1. tetragonal SrLiTeF (P4/nmm, #129): PBEsol+D3 C33 63.50 GPa, C44 35.15 GPa, Voigt-Reuss-Hill Poisson ratio ν_VRH 0.251, speed of sound (longitudinal, polycrystalline) 4.203 km s⁻¹, polycrystalline shear wave velocity 2.424 km s⁻¹, θ_D from the mean sound velocity 290.4 K
2. hexagonal Sc4AlC2Pb (P-6m2, #187): DFT-r2SCAN C33 197.3 GPa, C44 55.44 GPa, Voigt-Reuss-Hill Poisson ratio ν_VRH 0.214, speed of sound (longitudinal, polycrystalline) 6.051 km s⁻¹, polycrystalline shear wave velocity 3.651 km s⁻¹, θ_D from the mean sound velocity 456.7 K
3. WCo2Pt (P4/mmm): DFT-PBEsol C33 423.0 GPa, C44 197.9 GPa, Voigt-Reuss-Hill Poisson ratio ν_VRH 0.288, speed of sound (longitudinal, polycrystalline) 5.588 km s⁻¹, polycrystalline shear wave velocity 3.048 km s⁻¹, θ_D from the mean sound velocity 435.9 K
4. CdI2-type silicon disulfide: PBEsol+D3(BJ) C33 54.38 GPa, C44 19.09 GPa, Voigt-Reuss-Hill Poisson ratio ν_VRH 0.203
5. Ba4Pd4Li3CdZn4 (R3m): DFT-PBEsol C33 49.36 GPa, C44 11.01 GPa, Voigt-Reuss-Hill Poisson ratio ν_VRH 0.337, speed of sound (longitudinal, polycrystalline) 3.202 km s⁻¹, polycrystalline shear wave velocity 1.588 km s⁻¹, θ_D from the mean sound velocity 183.9 K
6. tetragonal magnesium antimonate (P-421m, #113), constrained to the MgBi2O6 lattice: DFT-r2SCAN C33 202.0 GPa, C44 59.43 GPa, Voigt-Reuss-Hill Poisson ratio ν_VRH 0.179, speed of sound (longitudinal, polycrystalline) 5.749 km s⁻¹, polycrystalline shear wave velocity 3.593 km s⁻¹, θ_D from the mean sound velocity 499.8 K
7. trigonal NbPtS3Se (P3m1, #156): r2SCAN+rVV10 C33 34.97 GPa, C44 16.40 GPa, Voigt-Reuss-Hill Poisson ratio ν_VRH 0.231
8. hexagonal Mo4AuGeC2 (P-6m2, #187): DFT-PBEsol C33 342.2 GPa, C44 77.82 GPa, Voigt-Reuss-Hill Poisson ratio ν_VRH 0.342, speed of sound (longitudinal, polycrystalline) 5.727 km s⁻¹, polycrystalline shear wave velocity 2.809 km s⁻¹, θ_D from the mean sound velocity 395.9 K
9. ScB6As7 (R3), on the lattice of AlB6As7: GFN1-xTB (tight binding) C33 226.3 GPa, C44 62.65 GPa, Voigt-Reuss-Hill Poisson ratio ν_VRH 0.267, speed of sound (longitudinal, polycrystalline) 6.159 km s⁻¹, polycrystalline shear wave velocity 3.473 km s⁻¹, θ_D from the mean sound velocity 476.1 K
10. hexagonal CsRbLa2O4 (P-6m2, #187): DFT-PBEsol C33 105.7 GPa, C44 17.32 GPa, Voigt-Reuss-Hill Poisson ratio ν_VRH 0.305, speed of sound (longitudinal, polycrystalline) 4.414 km s⁻¹, polycrystalline shear wave velocity 2.336 km s⁻¹, θ_D from the mean sound velocity 287.0 K
11. Cd3Mg2S3Te2 (I-4m2): DFT-PBEsol C33 56.24 GPa, C44 20.20 GPa, Voigt-Reuss-Hill Poisson ratio ν_VRH 0.364, speed of sound (longitudinal, polycrystalline) 3.965 km s⁻¹, polycrystalline shear wave velocity 1.833 km s⁻¹, θ_D from the mean sound velocity 203.4 K
12. Pt10AlGaAs2 (I4/mmm): DFT-PBEsol C33 281.4 GPa, C44 84.47 GPa, Voigt-Reuss-Hill Poisson ratio ν_VRH 0.354, speed of sound (longitudinal, polycrystalline) 4.381 km s⁻¹, polycrystalline shear wave velocity 2.081 km s⁻¹, θ_D from the mean sound velocity 279.7 K
13. RbHgTlCl6 (P312): DFT-PBEsol C33 12.54 GPa, C44 5.76 GPa, Voigt-Reuss-Hill Poisson ratio ν_VRH 0.367, speed of sound (longitudinal, polycrystalline) 2.244 km s⁻¹, polycrystalline shear wave velocity 1.029 km s⁻¹, θ_D from the mean sound velocity 108.5 K
14. tetragonal Mn5C3 (I4/mcm, #140): DFT-r2SCAN (remark: doubtful: a missing or small moment may come from starting with too little spin, or none) C33 526.1 GPa, C44 99.17 GPa
15. tetragonal K3NbO4 (I-42m, #121): DFT-HSE06 C33 43.79 GPa, C44 15.61 GPa, Voigt-Reuss-Hill Poisson ratio ν_VRH 0.346, speed of sound (longitudinal, polycrystalline) 4.372 km s⁻¹, polycrystalline shear wave velocity 2.123 km s⁻¹, θ_D from the mean sound velocity 253.8 K
16. trigonal IrRu4Ag (P3m1, #156), constrained to the IrCo4Ag lattice: DFT-r2SCAN C33 837.3 GPa, C44 139.3 GPa, Voigt-Reuss-Hill Poisson ratio ν_VRH 0.321, speed of sound (longitudinal, polycrystalline) 6.982 km s⁻¹, polycrystalline shear wave velocity 3.588 km s⁻¹, θ_D from the mean sound velocity 513.7 K
17. rhombohedral ordered Ta0.5Nb0.5S2 (R3m, #160): r2SCAN+D3(BJ) C33 51.89 GPa, C44 14.82 GPa, Voigt-Reuss-Hill Poisson ratio ν_VRH 0.228
18. tetragonal Sc5P4S (I4/mmm, #139): DFT-r2SCAN C33 232.0 GPa, C44 60.59 GPa, Voigt-Reuss-Hill Poisson ratio ν_VRH 0.215, speed of sound (longitudinal, polycrystalline) 7.673 km s⁻¹, polycrystalline shear wave velocity 4.625 km s⁻¹, θ_D from the mean sound velocity 574.9 K
19. AlB2-type YB2 (P6/mmm): DFT-r2SCAN C33 353.3 GPa, C44 167.2 GPa, Voigt-Reuss-Hill Poisson ratio ν_VRH 0.142, speed of sound (longitudinal, polycrystalline) 8.658 km s⁻¹, polycrystalline shear wave velocity 5.594 km s⁻¹, θ_D from the mean sound velocity 795.2 K
20. LiAgAlGaS4 (I-4): DFT-r2SCAN C33 74.51 GPa, C44 32.91 GPa, Voigt-Reuss-Hill Poisson ratio ν_VRH 0.323, speed of sound (longitudinal, polycrystalline) 5.088 km s⁻¹, polycrystalline shear wave velocity 2.602 km s⁻¹, θ_D from the mean sound velocity 316.3 K
21. tetragonal Y2P (P4/nmm, #129): DFT-r2SCAN C33 191.6 GPa, C44 52.46 GPa, Voigt-Reuss-Hill Poisson ratio ν_VRH 0.217, speed of sound (longitudinal, polycrystalline) 5.522 km s⁻¹, polycrystalline shear wave velocity 3.320 km s⁻¹, θ_D from the mean sound velocity 382.3 K
22. trigonal BeCd5S2Te4 (P3m1, #156): DFT-PBEsol C33 92.34 GPa, C44 11.64 GPa, Voigt-Reuss-Hill Poisson ratio ν_VRH 0.360, speed of sound (longitudinal, polycrystalline) 3.505 km s⁻¹, polycrystalline shear wave velocity 1.637 km s⁻¹, θ_D from the mean sound velocity 178.8 K
23. La2PtNi3 (R-3m): HISS C33 162.8 GPa, C44 31.11 GPa, Voigt-Reuss-Hill Poisson ratio ν_VRH 0.372, speed of sound (longitudinal, polycrystalline) 3.971 km s⁻¹, polycrystalline shear wave velocity 1.792 km s⁻¹, θ_D from the mean sound velocity 232.7 K
24. tetragonal TaV4W5 (P4/mmm, #123): DFT-PBEsol C33 400.4 GPa, C44 56.84 GPa, Voigt-Reuss-Hill Poisson ratio ν_VRH 0.375, speed of sound (longitudinal, polycrystalline) 4.922 km s⁻¹, polycrystalline shear wave velocity 2.199 km s⁻¹, θ_D from the mean sound velocity 301.8 K